Computed values

## zircon-type HfSiO4, Ti-vacancy pair (Ti_Hf–V_Si), charge -1, spin 1/2, about C2v symmetry, nucleus: Ti with 6 O at 1.75 to 2.37 Å, part of the defect, 3.43 Å from the atom with the most spin
PBEsol on HSE06 geometries results
remark: not checked against measurements
quadrupole coupling eQVzz/h of ⁴⁷Ti: -24.0 MHz

## rutile TiO2, Mg-Mg pair (Mg_Ti–Mg_Ti), charge -1, spin 1/2, about C1 symmetry, nucleus: Ti with 6 O at 1.73 to 2.14 Å, 3.98 Å from the atom with the most spin
r²SCAN on HSE06 geometries results
remark: this charge is never the stable one
quadrupole coupling eQVzz/h of ⁴⁷Ti: -30.4 MHz
net spin on the atom (in its Voronoi cell): 0.000 electrons

## HfO2 [Pca21], Ti on Hf's site, charge -1, spin 1/2, about C1 symmetry, nucleus: Ti with 7 O at 2.03 to 2.39 Å, part of the defect and with the most spin
HSE06 hybrid DFT results
remark: not checked against measurements; the electron may be partly the host's own
quadrupole coupling eQVzz/h of ⁴⁷Ti: 59.0 MHz
field-gradient asymmetry η: 0.75

## tetragonal SrTiO3, Os at the Ti position, charge 0, spin 1, about C1 symmetry, nucleus: Ti with 6 O at 1.89 to 2.02 Å, 3.94 Å from the atom with the most spin
PBEsol on HSE06 geometries results
remark: not checked against measurements; some of the distortion may be the host's own
quadrupole coupling eQVzz/h of ⁴⁷Ti: 9.99 MHz

## rock-salt MgO, Al-Ti pair (Al_Mg–Ti_Mg), charge 0, spin 3/2, about C2v symmetry, nucleus: Ti with 6 O at 2.23 to 2.24 Å, part of the defect and with the most spin
HSE06 hybrid DFT results
remark: not checked against measurements; the sign means little, as η is near 1
quadrupole coupling eQVzz/h of ⁴⁷Ti: -11.2 MHz
field-gradient asymmetry η: 0.98